Calculated properties

In3Rh4Pd2Gd3 (space group No. 44) by PBEsol (remark: doubtful: the cell and its end members may not have kept one structure) => ΔH_mix relative to GdPd2In (Fm-3m) and GdRh2In (Fm-3m) 25.00 meV/atom